- CsInO2 (Pna21), temperature: 300: Boltzmann equation in PET-MAD, on a structure that the potential relaxed and DFT didn't mean relative phonon linewidth at 300 K (BTE, machine-learning potential) 11.2 %